First-principles data

1. AgYS2 in P3m1, temperature: 300: Boltzmann equation in PET-OMAD (on a structure that the potential relaxed and DFT didn't) average κL at room temperature (MLIP, BTE) 1.20 W/(m K), lattice contribution to the thermal conductivity at room temperature, maximum over all directions (Boltzmann transport, machine-learnt potential) 1.40 W/(m K), lattice thermal conductivity along the least conductive direction at room temperature (BTE, machine-learned potential) 0.90 W/(m K), κph anisotropy ratio (max/min, 300 K, MLFF + BTE) 1.62, average isotopically pure lattice thermal conductivity at room temperature (BTE, machine-learning potential) 1.20 W/(m K), phonon ⟨Γ/ω⟩ at room temperature (MLIP, BTE) 6.1 %